Compound	Case	Theory	Ionization potential [eV]
(111) vacancy-ordered double perovskite Cs2TiCl6 surface	d_slab = 5.9 Å	DFT (PBEsol)	6.7